crystal  case  functional  remark  result
N_O near the a-HfO$_2$/a-InGa$_3$Zn$_2$O$_8$ interface  6.4 Å into the amorphous InGa3Zn2O8 from interface 1  TASK  one site in one model; the glass itself may hold the carrier; the same calculation in HSE06 missed its lab check  (+1/0) charge transition level above the VBM of amorphous InGa$_3$Zn$_2$O$_8$ 0.50 eV
near-interface oxygen vacancy in a-Al$_2$O$_3$/a-InGa$_3$Zn$_2$O$_8$  5.0 Å into the amorphous InGa3Zn2O8 from interface 1, at a site bonded to 2 Ga + 2 Zn  TASK  one site in one model; includes a wider rearrangement of the stack; not converged with the cell's size; a lower structure may be missing; the same calculation in HSE06 missed its lab check  (+2/0) charge transition level above the VBM of amorphous InGa$_3$Zn$_2$O$_8$ 1.60 eV